At the hybrid DFT (HSE06) level, S on P's site next to a vacancy of In in zinc-blende InP (F-43m) (charge 0, spin 1, about Cs symmetry, nucleus: P with 4 In at 2.56 Å, 4.05 Å from the atom with the most spin, mean of 2 alike) (remark: the ground state is unsure; the isotropic part lacks core polarization) shows a ³¹P HFC A_xx (principal value of smallest magnitude) of 6.68 MHz, a ³¹P A-tensor principal component of second-largest magnitude of 7.04 MHz and a largest-magnitude principal value of the ³¹P hyperfine tensor of 31.0 MHz.